Crystal  Space group  Case  Method  Remark  γ_surf [J/m²]
Sn3CGe2  P3m1  (11-20) surface, 6.2 Å film  DFT (PBE)  -  0.30
HgTe  F-43m  (110) surface, 14.1 Å film  PET-OMat-S (machine-learned potential)  -  0.10
GaAlN2  P3m1  (11-20) surface, 6.3 Å film  DFT (PBEsol)  -  2.11
CoAg  P-6m2  (11-20) surface, 6.7 Å film  r2SCAN meta-GGA  doubtful: it includes the strain energy of another functional's geometry  1.19
Cd2ZnTe3  P3m1  (11-20)-oriented surface, 9.2-Å-thick slab  DFT (PBE)  -  0.18
α-Ca  -  (110)-oriented surface, 17.4-Å-thick slab  PBE+D3(BJ)  doubtful: it includes the strain energy of another functional's geometry  0.67
Ga2AlP3  I-4m2  (100)-oriented surface, 7.7-Å-thick slab  PET-OMAD-S (machine-learned potential)  -  0.92
hcp La  P63/mmc  (0001)-oriented surface, 18.2-Å-thick slab  DFT (PBE)  -  0.71
NaS2  I-42d  (110)-oriented surface, 3.4-Å-thick slab  optB88-vdW  doubtful: it includes the strain energy of another functional's geometry  0.42
TaVNbWO8  Imm2  (010)-oriented surface, 10.2-Å-thick slab  DFT (PBEsol)  -  1.07
Hg3O2Cl2  P21/c  (001)-oriented surface, 9.6-Å-thick slab  PBE+D4  doubtful: it includes the strain energy of another functional's geometry  0.43
In2AlN3  Cmc21  (100)-oriented surface, 15.3-Å-thick slab  PET-OMat-S (machine-learned potential)  -  1.45